DFT results

SevenNet-l3i5 (machine-learned potential) gives tetragonal Co4Fe5Pt in P4/mmm, no. 123 (remark: without LO-TO splitting) a highest zone-center phonon frequency of 428 cm⁻¹.

PET-OMAD-S (machine-learned potential) gives orthorhombic Si2TaZr in Amm2, no. 38 (remark: without LO-TO splitting) a highest zone-center phonon frequency of 377 cm⁻¹.

DFT-r2SCAN gives HfAg in P4/nmm (remark: without LO-TO splitting) a highest zone-center phonon frequency of 165 cm⁻¹.

DFT-PBEsol gives tetragonal Al4Ba in I4/mmm, no. 139 (pressurized to 2 GPa) (remark: without LO-TO splitting) a highest zone-center phonon frequency of 358 cm⁻¹.

MACE-MPA-0 (machine-learned potential) predicts that monoclinic Cu3In2O6Sc in C2/m, no. 12 (remark: without LO-TO splitting) has a highest zone-center phonon frequency of 651 cm⁻¹.

optB88-vdW gives Cs2PdBr3Cl in Amm2 (remark: without LO-TO splitting) a highest zone-center phonon frequency of 282 cm⁻¹.

SevenNet-l3i5 (machine-learned potential) gives Bi2InGaO6 in P-3m1 (remark: without LO-TO splitting) a highest zone-center phonon frequency of 514 cm⁻¹.

PET-OMat-S+D3(BJ) (machine-learned potential) predicts that orthorhombic Al2GaN6Sc3 in Amm2, no. 38 (remark: without LO-TO splitting) has a highest zone-center phonon frequency of 809 cm⁻¹.

PET-MAD-S 1.6 (machine-learned potential) predicts that orthorhombic Al3B8Mg in Pmmm, no. 47 (remark: without LO-TO splitting) has a highest zone-center phonon frequency of 886 cm⁻¹.

MACE-MPA-0 (machine-learned potential) gives tetragonal NiRu2 in P4/nmm, no. 129 (remark: without LO-TO splitting) a highest zone-center phonon frequency of 233 cm⁻¹.

MACE-MPA-0 (machine-learned potential) gives RbLiNb2O6 in R32 (remark: without LO-TO splitting) a highest zone-center phonon frequency of 854 cm⁻¹.

PET-MAD-S 1.6 (machine-learned potential) gives Cd3S2Te in P-3m1 (remark: without LO-TO splitting) a highest zone-center phonon frequency of 256 cm⁻¹.